Simulation summary

We ran PBEsol on HSE06 geometries on the model's 24 Ga atoms bonded to four As in the In0.5Ga0.5As in a stack of Al₂O₃ on the As-terminated (001) face of In₀.₅Ga₀.₅As (remark: atoms' shifts narrowly missed their lab check; one small model of the interface; the alloy is an ordered stand-in) and found that its mean initial-state ΔBE(Ga 2p) relative to the In₀.₅Ga₀.₅As interior average is -0.01 eV, its min. initial-state Ga 2p CLS (vs. In₀.₅Ga₀.₅As interior average) is -0.34 eV and its top of the range of initial-state Ga 2p core-level shifts referenced to the average line inside the In₀.₅Ga₀.₅As is 0.26 eV.